## DyCoC<sub>2</sub> (dysprosium cobalt carbide) in Amm2
r2SCAN results
resistivity–mean free path product along the worst axis: 34.8 ×10⁻¹⁶ Ω m²

## intermetallic Zr<sub>2</sub>TaIn in P4/mmm
r2SCAN results
Ta quadrupolar coupling constant C<sub>Q</sub> (absolute value): 1905 MHz
highest ν<sub>NQR</sub>(Ta): 408 MHz
V<sub>zz</sub> at the In nucleus: -4.94 ×10²¹ V/m²
(V<sub>xx</sub> − V<sub>yy</sub>)/V<sub>zz</sub> at the In site: 0.00
In quadrupolar coupling constant C<sub>Q</sub> (absolute value): 92.2 MHz
highest ν<sub>NQR</sub>(In): 15.4 MHz

## rutile-type CuF<sub>2</sub> in P4<sub>2</sub>/mnm
r2SCAN+U results
mean Bader charge on copper atoms: 1.47 e
mean Bader charge on fluorine atoms: -0.74 e

## La2NiGa4Sn2 in I4/mmm
r2SCAN results
partial DOS of La 5d states at E<sub>F</sub> per eV and La atom: 0.43
partial DOS of La 4f states at E<sub>F</sub> per eV and La atom: 0.14
partial DOS of Ni 3d states at E<sub>F</sub> per eV and Ni atom: 0.63
partial DOS of Ga 4s states at E<sub>F</sub> per eV and Ga atom: 0.094
partial DOS of Ga 4p states at E<sub>F</sub> per eV and Ga atom: 0.21
partial DOS of Sn 5s states at E<sub>F</sub> per eV and Sn atom: 0.064

## SmCrB<sub>4</sub> (samarium chromium boride) in Pbam
r2SCAN results
free-carrier plasma frequency: 0.94 eV
square root of the mean-square Fermi velocity: 2.72 ×10⁵ m/s
figure of merit ρ<sub>0λ</sub>: 156 ×10⁻¹⁶ Ω m²
lowest free-carrier plasma energy: 0.78 eV
maximum plasma frequency: 1.10 eV
resistivity × MFP along the best axis: 119 ×10⁻¹⁶ Ω m²

## intermetallic TaNi<sub>9</sub>Sn<sub>2</sub> in P4/mmm
r2SCAN results
Im ε<sub>inter</sub> at ħω = 0.5 eV: 31
Im ε<sub>inter</sub> at ħω = 0.75 eV: 64
Im ε<sub>inter</sub> at ħω = 1 eV: 61
Im ε<sub>inter</sub> at ħω = 1.25 eV: 65
Im ε<sub>inter</sub> at ħω = 1.5 eV: 46
Im ε<sub>inter</sub> at ħω = 2 eV: 24

## BiCuO<sub>2</sub> (bismuth copper oxide) in R-3m
r2SCAN results
conduction-band density-of-states effective mass: 0.42 m0
effective density of states in the conduction band at 300 K: 6.8e+18 cm^-3
gap to the next-higher conduction band: 3.07 eV
effective mass of holes: 1.4 m0
hole density-of-states effective mass: 6.3 m0
effective density of states for holes at T = 300 K: 4e+20 cm^-3

## PbRb<sub>4</sub>P<sub>2</sub>Se<sub>8</sub> in Ibam
r2SCAN+rVV10 results
conduction-band effective mass: 1.00 m0

## AgCu<sub>2</sub>F<sub>8</sub> (silver copper fluoride) in P2<sub>1</sub>/c
r2SCAN results
C46: -2.6 GPa

## In<sub>2</sub>Pt<sub>6</sub>BP in I4mm
r2SCAN results
C11: 293 GPa
C12: 68.6 GPa
C13: 88.6 GPa
C33: 156 GPa
C44: 28.4 GPa
C66: 22.6 GPa

## YSc2Cu2 in Cmcm
r2SCAN results
resistivity–mean free path product along the worst axis: 22.9 ×10⁻¹⁶ Ω m²

## Mg<sub>30</sub>FeAlO<sub>32</sub> (magnesium iron aluminum oxide) in P4/mmm
r2SCAN+U results
splitting between the top valence band and the next same-spin band: 0.04 eV
energy separation between the spin-up and spin-down valence-band maxima: 1.13 eV

## La<sub>4</sub>Te<sub>3</sub>S in Cmmm
r2SCAN+rVV10 results
dip position in the reflection spectrum: 530 nm
reflectance at the dip: 16 %

## C16H17N3O4 in P-1
r2SCAN+rVV10 results
energy separation between the two highest valence bands: 0.19 eV

## YAg2AsSe4 in P2/m
HSE06 results
computed minimum direct band gap: 0.72 eV
computed band gap including spin-orbit coupling: 0.31 eV
computed min. direct gap (incl. SOC): 0.68 eV

## Ta2VTe2Se4 in P3m1
r2SCAN+rVV10 results
distance between the nearest tantalum and selenium atoms: 2.61 Å
distance between the nearest vanadium and tellurium atoms: 2.68 Å